The Sb_Se defect (site 1 of 4) in Zn3SSe2 (Cm, #8) (1/12 substitution) was studied in r2SCAN, where its lattice constant a equals 14.74 Å, its unit-cell edge length b equals 3.937 Å, its c equals 9.445 Å, its average nearest-neighbor distance at the 4-coordinate dopant site equals 2.553 Å and its atomic volume change ΔΩ/Ω0 equals 1.277 %.

Within r2SCAN, Ga substituting for Hg (site 2 of 2) in CdHg3Te4 (P-4m2) (1 in 12) is found to have a lattice constant a of 4.652 Å, a c of 13.09 Å, an average nearest-neighbor distance at the 4-coordinate dopant site of 2.713 Å and an atomic volume change ΔΩ/Ω0 of -0.142 %.

Ga5AlN4As2 (Cm, #8) was studied in r2SCAN, where its lattice constant a equals 12.85 Å, its unit-cell edge length b equals 3.439 Å and its c equals 8.156 Å.

The Pb_Al defect (site 5 of 8) in Al8As7Sb (Cm, #8) (1/16 substitution) was studied in r2SCAN, where its lattice constant a equals 13.56 Å, its unit-cell edge length b equals 4.095 Å, its c equals 14.18 Å, its average nearest-neighbor distance at the 4-coordinate dopant site equals 2.787 Å and its atomic volume change ΔΩ/Ω0 equals 2.518 %.

The S_O defect (3-fold site) in strontium pyrotantalate (C2/m, #12) (1/21 substitution) was studied in HSE06, where its lattice constant a equals 6.814 Å, its unit-cell edge length b equals 10.47 Å, its c equals 5.712 Å, its mean dopant–nearest-neighbour distance equals 2.307 Å and its atomic volume change ΔΩ/Ω0 equals 1.685 %.

Within r2SCAN, Y3Co3In (Cmcm, #63) is found to have a lattice constant a of 4.316 Å, a unit-cell edge length b of 10.10 Å and a c of 13.05 Å.

The Cd_Sn defect in Ca3Ir4Sn4 (I-42m, #121) (1/12 substitution) was studied in PBEsol, where its lattice constant a equals 7.975 Å, its c equals 7.965 Å, its average nearest-neighbor distance at the 4-coordinate dopant site equals 2.696 Å and its atomic volume change ΔΩ/Ω0 equals 0.064 %.

Within r2SCAN, Hf2TaNi (P4/mmm, #123) is found to have a lattice constant a of 3.090 Å, a c of 7.502 Å, a ρ of 13.83 g/cm^3, an average nearest-neighbor distance of 2.814 Å and a shortest interatomic distance of 2.743 Å.